DFT results

bare TiN(100) versus amorphous Al2O3 with 7.2 OH per nm², initial uptake of MoOCl4 with no inhibitor, precursor at 10 Pa; transition-state theory on optB88-vdW//r²SCAN+rVV10 (no better than guessing on published processes) (remark: r2SCAN+rVV10 missed its lab check on sticking probabilities; first steps on ideal surfaces, not a film's selectivity; one patch of a glass that a learned potential made; the slab has a lower form; this approach missed its lab check on selectivity; uptake on TiN(100) may be too high); log10 of the uptake rate ratio, TiN(100) versus Al₂O₃, 250 °C: 0.0; log10 of the uptake rate ratio, TiN(100) versus Al₂O₃, 400 °C: 0.0; log10 of the uptake rate ratio, TiN(100) versus Al₂O₃, 550 °C: 0.0